Calculated properties

When a (20$\bar{1}$)-oriented surface of Cr3S4-type Co$_3$Se$_4$ is calculated with DFT-PBEsol, the E$_{surf}$ is 0.3 J m-2. We ran DFT-HSE06 on Cs$_4$(CN)I$_3$ in R3m, no. 160 and found that its calculated min. direct gap is 5.06 eV. We ran DFT-r2SCAN on Ta$_3$Co$_5$B$_2$ in P4/mbm, no. 127 and found that its volume per atom is 12 A^3/atom. Experiment gives CrN (rock salt (B1), Fm-3m) a formation enthalpy of -28.2 kcal/mol (298 K). When zinc-blende CrN is calculated with DFT-r2SCAN, the E$_{form}$ is -0.7 eV per atom. When Ag$_2$TaXeF$_{11}$ in C2/c, no. 15 is calculated with DFT-HSE06, the calculated min. direct gap is 1.32 eV. When Ba$_2$AgC in P1, no. 1 is calculated with DFT-r2SCAN, the E$_{form}$ is -0.2 eV per atom. When ScAlMo$_2$Sb$_2$O$_{12}$ in Cmmm, no. 65 is calculated with r²SCAN+rVV10, the mass per unit volume is 5.89 g/cm^3 and the atomisation energy per atom is 5.68 eV per atom. When AlCr$_2$TiN$_4$ in P3m1, no. 156 is calculated with DFT-r2SCAN, the volume per atom is 10 A^3/atom. We ran r²SCAN+rVV10 on Ba$_2$As in I4/mmm, no. 139 and found that its E$_{form}$ is -1.1 eV per atom. When BiRuO$_5$ in R$\bar{3}$c, no. 167 is calculated with r²SCAN+rVV10, the mass per unit volume is 7.91 g/cm^3, the decomposition energy ΔE$_d$ (compound minus competing phases) is 292 meV per atom, the atomisation energy per atom is 4.14 eV per atom and the N(E$_F$) is 0.29 per eV per atom. When LuGa$_3$O$_6$ in C2/c, no. 15 is calculated with DFT-r2SCAN, the calculated min. direct gap is 3.92 eV. We ran DFT-HSE06 on BaRuF$_5$ in P2$_1$/c, no. 14 and found that its calculated band gap E$_g$ is 1.9 eV. We ran r²SCAN+U+rVV10 on ZnNiSb2O5 in P1 and found that its site magnetic moment (max.) is 1.67 μB, its saturation magnetic polarisation J$_s$ is 0.00 T and its E(lowest non-FM order) − E(FM) is -56 meV per magnetic atom. When AuWSiTe$_3$ in P$\bar{1}$, no. 2 (NSP calculation) is calculated with r²SCAN+rVV10, the E$_{form}$ is -0.1 eV per atom. When BaCuInF$_7$ in C2/c, no. 15 is calculated with r²SCAN+U (remark: the magnetic order is undecided), the site magnetic moment (max.) is 0.79 μB, the saturation magnetic polarisation J$_s$ is 0.08 T and the E(lowest non-FM order) − E(FM) is 0.0 meV per magnetic atom. When Ni2MoO4 in Fd-3m (double counting: following, bands: pbesol, kelvin: 600) is calculated with PBEsol+DMFT at 600 K, the share of the density of states projected onto magnetic ions at the poorer edge of that gap is 65 %. We ran r²SCAN+rVV10 on GeV$_2$S$_5$ in P$\bar{4}$m2, no. 115 and found that its calculated min. direct gap is 0.21 eV. We ran r²SCAN+U on PbWO$_3$ in P1, no. 1 and found that its modulus of rigidity (G) is 63 GPa and its elastic modulus (E) is 163 GPa. We ran DFT-r2SCAN on CaSiO$_2$ in P2$_1$, no. 4 and found that its E$_{form}$ is -2.8 eV per atom. We ran r²SCANh on Be$_4$Ga$_2$Ge$_3$SiN$_{10}$ in C2, no. 5 and found that its mass per unit volume is 4.96 g/cm^3 and its decomposition energy ΔE$_d$ (compound minus competing phases) is 37 meV per atom. We ran DFT-r2SCAN on perovskite SrGeO$_3$ and found that its magnetic moment is 0.0 μB per atom. We ran DFT-r2SCAN on Ce$_3$EuErN$_5$ in P2$_1$/m, no. 11 and found that its volume per atom is 16 A^3/atom. When HfFe$_3$Ag$_2$As$_4$ in R$\bar{3}$m, no. 166 is calculated with r²SCAN+rVV10, the calculated band gap E$_g$ is 0.0 eV. We ran DFT-r2SCAN on Ti$_2$NbCdC$_2$ in P6$_3$/mmc, no. 194 and found that its E$_{form}$ is -0.7 eV per atom. We ran DFT-r2SCAN on HfAg$_2$ in I4/mmm, no. 139 (remark: the magnetic order is undecided) and found that its magnetic moment is 0.1 μB per atom. We ran r²SCAN+rVV10 on Ca$_5$Si$_6$O$_{17}$·6H$_2$O in Cm, no. 8 and found that its magnetic moment is 0.0 μB per atom. When the (100) surface of AgSnF5·H2O in Pc is calculated with DFT-r2SCAN, the E$_{surf}$ is 0.1 J m-2. We ran r²SCAN+rVV10 on Al$_5$BiP$_4$ in Cmc2$_1$, no. 36 and found that its E$_{form}$ is -0.5 eV per atom. When IrPtSnSiSb in Pnma is calculated with r²SCAN+rVV10, the mass per unit volume is 11.24 g/cm^3, the decomposition energy ΔE$_d$ (compound minus competing phases) is 163 meV per atom, the atomisation energy per atom is 5.38 eV per atom and the N(E$_F$) is 0.22 per eV per atom. We ran DFT-r2SCAN on a (111)-oriented surface of Y$_6$Rh$_5$Cu in Cmmm, no. 65 and found that its E$_{surf}$ is 1.3 J m-2. We ran HSEsol on BaS$_2$ in Pna2$_1$, no. 33 and found that its E$_{form}$ is -1.6 eV per atom. We ran DFT-PBEsol on NdTm$_4$OsTe$_4$ in Cm, no. 8 (compare: mixture) (remark: 4f levels left out) and found that its V$_0$ (PBEsol) is 27.55 A^3/atom and its energy of formation ΔE$_f$ (GGA-PBEsol) is -1.043 eV per atom.